r²SCAN ΔSCF on r²SCAN+rVV10 geometries run on clean (100)-oriented MgO surface, surface Mg atom (bonded to 3 O, and to C of the adsorbate; 0.5 Å above the adsorbate-free surface's top heavy atom) beside the adsorbed product of the step AlMe3 → AlMe2* + Me*, coverage 0.71 per nm² (remark: its lab check passed, but had no case like this; the product may have lower forms) finished: Mg 2p3/2 chemical shift referenced to the substrate's own Mg 2p3/2 line = -0.14 eV, Mg 2p3/2 CLS in the initial-state approximation, relative to the substrate peak = -0.31 eV, final-state contribution to the Mg 2p3/2 core-level shift relative to the substrate peak = 0.17 eV
HSE06 run on diamond cubic Si (Fd-3m, #227), Sn–Co defect pair (Sn_Si–Co_i), charge +1, spin 1, about C2v symmetry finished: net unpaired spin on all cobalt atoms combined = 1.81 electrons, net unpaired spin on all silicon atoms combined = 0.20 electrons, net unpaired spin on all tin atoms combined = -0.01 electrons